Calculated properties

monoclinic BaPtSb₂ (space group P2/m) by MACE-MPA-0 (machine-learned potential) → bulk modulus 41 GPa
Pt2Te3S (space group P-3m1) by rVV10 → bulk modulus 50 GPa
tetragonal Ag₄SnSb (space group P4mm) by PBEsol → bulk modulus 88 GPa
IrCuAl3 (space group I4mm) by HSE06 → bulk modulus 142 GPa
trigonal Fe₂Co₃Si (space group P-3m1) by HSE06 → bulk modulus 205 GPa
tetragonal ZrZn₂Si (space group P4/mmm) by HSE06 → bulk modulus 115 GPa
trigonal In₂Ga₂NSb₃ (space group P3m1) by PBEsol → bulk modulus 55 GPa
NaLiIn2Se4 (space group I-4) by PET-OMAD-S+D3(BJ) (machine-learned potential) → bulk modulus 34 GPa
La3Zn2Sn (space group P4/mmm) by PBEsol → bulk modulus 54 GPa
orthorhombic PdSnSb₂ (space group Cmmm) by PBEsol → bulk modulus 73 GPa
monoclinic SbInSe₃ (space group P2₁/m) by PET-OMAD-S (machine-learned potential) → bulk modulus 31 GPa
SrCa2Zn3 (space group P4/mmm) by HSE06 → bulk modulus 29 GPa
rhombohedral Al₅PSb₄ (space group R3m) by PET-OMAD-S+D3(BJ) (machine-learned potential) → bulk modulus 59 GPa
tetragonal SrCa₄Mg (space group P4/mmm) by HSE06 → bulk modulus 17 GPa
SrPdAg4 (space group F-43m) by HSE06 → bulk modulus 68 GPa
HfMo2SiC4 (space group P3m1) by PBEsol → bulk modulus 208 GPa
LaRu2GeSi (space group I4mm) by PBEsol → bulk modulus 134 GPa
tetragonal TaZr₂Mo₅ (space group I4/mmm) by HSE06 → bulk modulus 199 GPa
trigonal Ga₆As₅Sb (space group P3m1) by PBEsol → bulk modulus 64 GPa
triclinic Ag₂HPS₄ (space group P1) by r2SCAN → bulk modulus 28 GPa
Be3Zn3S2Se4 (space group Cm) by PBEsol → bulk modulus 75 GPa
hexagonal Ca₂PdCuP₂ (space group P-6m2) by PBEsol → bulk modulus 85 GPa
W2Ge3 (space group I4/mmm) by PBEsol → bulk modulus 199 GPa
trigonal Cd₄Mg₂STe₅ (space group P3m1) by PET-OMat-S+D3(BJ) (machine-learned potential) → bulk modulus 40 GPa